Simulation summary

DFT-PBEsol gives a (10-10) slab of caesium manganese bromide in P63/mmc (13.1 Å film) (remark: not the ground state) a CBM depth below vacuum of 3.45 eV.
DFT (r2SCAN) gives a (0 1 0) slab of InRh2Y2 in Immm (11.6 Å film) a N(E) within ~0.2 eV of E_F of 0.634 states/eV per atom.
DFT (r2SCAN) predicts that HgIn9Ti4 in Pm (far pair) has a minimum Hg–Hg separation of 4.851 angstrom.
WC predicts that Bi substituting for Te in a sheet of TeSe2 (1 in 12) has a total spin magnetic moment of the cell of 1 μB and a largest local magnetic moment (spin contribution) of 0.775 μB.
DFT (r2SCAN) gives Bi substituting for Te in Rb2KTeH in P4/mmm (1 in 8) a total spin magnetic moment of the cell of 1 μB and a largest local magnetic moment (spin contribution) of 0.691 μB.
DFT-PBEsol gives Pb4SSeTe2 in C2/m a calculated bandgap energy of 0.42 eV.
r²SCAN+SOC gives a neutral Ru-on-Ir antisite (RuIr) in AlIrRuMo5 in Pmm2 (32-atom cell) a N(E) within ~0.4 eV of E_F of 0.619 states/eV per atom.
TASK gives a (1 0 0) slab of AlGa4Sb5 in I-4 (19.4 Å film) a calculated lowest direct bandgap of 1.336 eV. When Al0.2Ga0.8Sb (alloy, F-43m) is measured, the band gap is 0.94 eV (300 K, cast ingot, p-type 8.6e17 to 2.8e18 cm-3, optical).